Computed values

* cubic LuB₁₂(0 0 1) slab in Fm3̄m, No. 225, thickness t = 3.7 Å: DFT (PBEsol) surface formation energy 3.86 J/m2
* monoclinic Co₂Pt₂Ni₅(1 0 0) slab in C2/m, No. 12, thickness t = 10.2 Å: HISS (remark: doubtful: it includes the strain energy of another functional's geometry) surface formation energy 1.53 J/m2
* trigonal Li₃SmBi₂(101̄0) slab in P3̄m1, No. 164, thickness t = 8.1 Å: DFT (PBEsol) surface formation energy 0.86 J/m2
* cubic VRuCoGa(1 1 0) slab in F4̄3m, No. 216, thickness t = 6.2 Å: DFT (r2SCAN) (remark: doubtful) surface formation energy 2.31 J/m2
* monoclinic WP₄(0 0 1) slab in C2/c, No. 15, thickness t = 5.4 Å: hybrid DFT (HSE06) (remark: doubtful: it includes the strain energy of another functional's geometry) surface formation energy 1.20 J/m2
* orthorhombic BaSr₂RhO₅(1 0 0) slab in Immm, No. 71, thickness t = 7.6 Å: hybrid DFT (HSE06) (remark: doubtful: it includes the strain energy of another functional's geometry) surface formation energy 0.86 J/m2
* rhombohedral YScSe₂(112̄0) slab in R3m, No. 160, thickness t = 3.8 Å: DFT (PBEsol) surface formation energy 0.91 J/m2
* Co6GaAl5 in Cmmm, (010) surface, 12.0 Å film: DFT (LDA) (remark: doubtful: it includes the strain energy of another functional's geometry) surface formation energy 2.50 J/m2